First-principles data

WC run on hexagonal Cu₃SrSi₂ [P6₃/mmc], aluminum replacing silicon, substituted fraction x = 1/12 finished: density of states within about 0.4 eV of the Fermi level = 0.359 states/eV per atom
GGA-PBEsol run on VCo2Ga3 [P4/mmm], neutral V-on-Co antisite, 24-atom cell finished: density of states within about 0.4 eV of the Fermi level = 0.724 states/eV per atom, spin polarisation near the Fermi level = 3.03 %, net spin moment of the cell = 2.787 μB, largest spin moment on one atom = 1.444 μB
r2SCAN+SOC run on Sr2Pd4AuGa3 [P-4m2], Zn substituting for Ga (5-fold site), 16.7% Zn finished: density of states within about 0.4 eV of the Fermi level = 0.424 states/eV per atom
r²SCAN run on hexagonal CuSrP [P6̄m2] finished: density of states within about 0.4 eV of the Fermi level = 0.207 states/eV per atom
LAK run on NbSnS3Se [Pm] finished: density of states within about 0.4 eV of the Fermi level = 0.365 states/eV per atom
SG4 run on tetragonal AlY₂Mg [P4/mmm], zinc replacing aluminum, substituted fraction x = 1/8 finished: density of states within about 0.4 eV of the Fermi level = 0.764 states/eV per atom
mBEEF run on TaVAl6 [P4/mmm] finished: density of states within about 0.4 eV of the Fermi level = 0.193 states/eV per atom
AM05 run on monoclinic InZnPd₂Pt₄Mg₈ [P2/m] finished: density of states within about 0.4 eV of the Fermi level = 0.314 states/eV per atom
HSE12 run on rhombohedral Ti₅C₃P₂ [R3̄m], neutral titanium vacancy (site 3 of 3), 40 atoms per supercell finished: density of states within about 0.4 eV of the Fermi level = 0.281 states/eV per atom
optPBE-vdW run on La3Ag3Zn8 [C2/m] finished: density of states within about 0.4 eV of the Fermi level = 0.573 states/eV per atom
GGA-PBEsol run on MnFe5PdNi3 [P4mm] (remark: doubtful) finished: density of states within about 0.4 eV of the Fermi level = 0.925 states/eV per atom, spin polarisation near the Fermi level = -17.50 %, largest spin moment on one atom = 2.671 μB
GGA-PBEsol run on monoclinic NbSi₃C₄ [Pm], nitrogen replacing carbon (site 1 of 8), substituted fraction x = 1/16 finished: density of states within about 0.4 eV of the Fermi level = 0.246 states/eV per atom
BEEF-vdW run on Y2NiGe3 [P6/mmm] finished: density of states within about 0.4 eV of the Fermi level = 0.392 states/eV per atom
r²SCAN run on Ta₂Te₃, two-dimensional structure finished: density of states within about 0.4 eV of the Fermi level = 0.404 states/eV per atom
GGA-PBEsol run on beta1-AlCu₃ [Fm3̄m], ruthenium replacing aluminum, substituted fraction x = 1/8 finished: density of states within about 0.4 eV of the Fermi level = 0.349 states/eV per atom
r²SCAN run on WTi2IrO8 [Cmm2] finished: density of states within about 0.4 eV of the Fermi level = 0.212 states/eV per atom